Simulation summary

Formula, Symmetry, Case, Method, Remark, Result
Pb3Sn2S2Se3, R3m, "(11-20) surface, 8.4 Å film", PET-MAD-S 1.6 (machine-learned potential), "doubtful: the cells may differ in a second way, such as a distortion that only some of them made, so their differences needn't come from the stated change", specific surface energy 0.2 J m⁻²
Cs3AgO, P63/mmc, -, PBEsol, -, elastic stiffness constant C44 1.65 GPa; highest Γ-point phonon frequency of the simulation cell 314.8 1/cm; VRH Poisson's ratio 0.285; aggregate compressional wave velocity VP 1.715 km s⁻¹; polycrystalline transverse sound velocity 0.941 km s⁻¹; θD^el 92.42 K
ZrNbO4F, P2221, "nitrogen atom occupying an oxygen lattice site (next to 1 Nb), 1 in 16", LDA, doubtful: it includes the strain energy of another functional's geometry, ΔE_sub 5.2 eV
cubic ReO3, -, "hydrogen atom occupying an oxygen lattice site, 1 in 24", HSE06, doubtful: it includes the strain energy of another functional's geometry, ΔE_sub 2.9 eV
HgGa2Se2Te2, C2, "neutral argon at an interstitial site, 35-atom cell, from the pure elements", r2SCAN, -, defect formation energy 2.1 eV
SrIn6Ga2, P4/mmm, "neutral hydrogen at an interstitial site, 36-atom cell, from the pure elements", r2SCAN, -, defect formation energy 0.7 eV
Mn5Fe, P-6m2, -, r2SCAN, doubtful: it includes the strain energy of another functional's geometry, ΔE_mix vs. P6/mmm Fe and P6/mmm Mn 38.04 meV per atom
Rb2CdFCl3, Immm, -, r2SCAN+D3(BJ)-ATM, -, volume 27 Å³/atom